{"formula": "scandium on the aluminum site near the interface of a-Al₂O₃ on a-InGa₃Zn₂O₈", "case": "a-InGa₃Zn₂O₈ side, 0.1 Å from interface 1, site with 5 O nearest neighbors", "xc": "HISS", "remark": "one site in one model; shallow levels aren't counted", "thermodynamically stable charge state for all Fermi levels in the gap of amorphous InGa₃Zn₂O₈ [e]": 0.00}